DFT results

Calculations on triclinic lithium iodide (LiI7) (No. 2) with r²SCAN+rVV10 yield a formation energy of -0.31 eV/atom. Calculations on trigonal potassium titanium tantalum oxide (K3Ti2TaO8) (No. 164) with r2SCAN yield a formation energy of -2.87 eV/atom. Calculations on monoclinic C19H12F6O (No. 7) with r²SCAN+rVV10 yield a formation energy of -0.40 eV/atom. With r²SCAN+rVV10, we obtain for La2SbTe3 (P4/nmm) a formation energy of -1.56 eV/atom.